First-principles data

r²SCAN gives rutile SnO2 [P42/mnm, no. 136] (-2.4% biaxial strain in the (001) plane, other dimensions held) a calculated electronic band gap of 2.26 eV. When unstrained SnO2 (P42/mnm) is measured, the band gap is 3.6 eV (bulk).
PBE gives RuPdSi2 [P4/mmm] an atomic volume of 13.5 Å3/atom.
PBEsol predicts that Ga3NAs2 [I-4m2, no. 119] has a C44 of 59.20 GPa, a Voigt-Reuss-Hill Poisson ratio ν_VRH of 0.275, a hardness (Vickers, empirical estimate) of 7.222 GPa, a longitudinal wave velocity of the polycrystalline aggregate of 5.232 km/s, a transverse elastic wave velocity in the polycrystal of 2.914 km/s and a Debye temperature derived from elastic moduli of 366.4 K.
PBEsol gives AlInO3 [R3m, no. 160] (+1.2% biaxial strain in the (0001) plane) a calculated electronic band gap of 2.07 eV.